Computed values

crystal; system; theory; remark; net Bader charge of the neon atom [e]; maximum displacement d_max of any glass atom [Å]; glass strain energy [eV]
amorphous Ta2O5; one Ne atom, at one cell's lowest site, centred 3.07 Å from the nearest atom of the undisturbed glass, closest contact Ne to O 3.07 Å, at rest; r²SCAN+rVV10; a learned potential made the glass; -0.01; 0.01; 0.00
amorphous MgSiO3; one Ne atom, at one cell's lowest site, centred 2.33 Å from the nearest atom of the undisturbed glass, closest contact Ne to O 2.54 Å, at rest; r²SCAN+rVV10; a learned potential made the glass; -0.04; 0.21; 0.06